First-principles data

an N vacancy with added F near the interface of h-BN on monolayer WSe2, 1.9 Å into the h-BN from interface 1 / HSE06+D3(BJ) (remark: one site in one model; shallow levels aren't counted; includes a wider rearrangement of the stack; its depth differs with its charge) / stable charge with the Fermi level at the VBM of monolayer WSe2 2 e / stable charge with the Fermi level at the CBM of monolayer WSe2 0.00 e
selenium vacancy close to the a-Al2O3/ML-WSe2 interface, 1.5 Å into monolayer WSe2 from interface 2, site bonded to 3 W / HISS (remark: one site in one model; shallow levels aren't counted) / stable charge with the Fermi level at the VBM of monolayer WSe2 0.00 e / stable charge with the Fermi level at the CBM of monolayer WSe2 -2 e